Si3Ge:Se (P-4m2, [Se] = 7.5×10²⁰ cm⁻³, 6.25% of Ge sites), periodically doped ordered alloy, neutral impurities, r2SCAN cell parameters from before doping, excluding SOC by r2SCAN meta-GGA (remark: not checked against measurements; its carriers are neither clearly free nor bound; the conduction band edge is ill-defined) -> doping-induced energy shift of the bottom level of the split CB edge manifold -0.340 eV, spectral weight of the lowest level of the split conduction band edge 72 %, shift with doping of the next-to-lowest level of the split conduction band minimum (CBM) 0.232 eV, fraction of conduction-band-edge spectral weight in the second lowest of the split levels 19 %
non-crystalline In-Ga oxide of metal composition In:Ga = 2:1, In atom (bonded to 6 O; 2.77 Å from the defect) at interstitial H (charge +1; as a hydroxyl; nearest metals In at 2.5 Å, In at 2.6 Å, In at 2.8 Å, Ga at 2.8 Å and In at 3.1 Å) by HSE06 on r2SCAN geometries (remark: such values missed their lab check, which had only other elements; a learned potential made the glass) -> C_Q(¹¹⁵In) 37 MHz